{"compound": "YSc3O6", "space_group": "P21/m", "system": "at 300 K", "method": "r²SCAN", "κph [W/(m K)]": 6.8, "kL (no isotope scattering) [W/(m K)]": 6.9, "lattice thermal conductivity at a grain size of 100 nm [W/(m K)]": 5.2, "lattice component of thermal diffusivity [mm²/s]": 2.5, "CV per unit volume [MJ/(m³ K)]": 2.78, "heat-capacity-weighted relative anharmonic linewidth (% of phonon frequency)": 1.8}